## Cs₂OHAt (No. 11)
r2SCAN+rVV10 shifted to the HSE06 gap results
onset of direct absorption at 1 per μm: 4.03 eV
calculated onset above band gap: 0.13 eV
onset of direct absorption at 10 per μm: 5.03 eV
direct absorption at 589 nm: 0.00 per μm
efficiency of an ideal solar cell 0.5 μm thick by direct absorption: 0.0 %